DFT results

Compound, Space group, Functional, Volume [Å³ per atom]
CoPd2S4, Imma, r2SCAN meta-GGA, 16.8